According to rVV10, O2Sc2Se in P-3m1 has a mean electron mass of 0.79 electron masses.
At the BEEF-vdW level, Si2TaW in P-6m2 (remark: without LO-TO splitting) shows a top optical phonon of 420 cm⁻¹.
According to PET-OMAD-S (machine-learned potential), Hg5Se2Te4Zn in P3m1 has an elastic constant C44 of 11.24 GPa, a Poisson's ratio (Hill average) of 0.365, a longitudinal speed of sound in a polycrystal of 2.854 km/s, a transverse speed of sound in a polycrystal of 1.314 km/s and an elastic Debye temperature of 139.5 K.
At the DFT (PBEsol) level, Al2GeTe in I-42d ([100], [001] shear strain component = +2.25%) (remark: doubtful) shows a static permittivity of 14.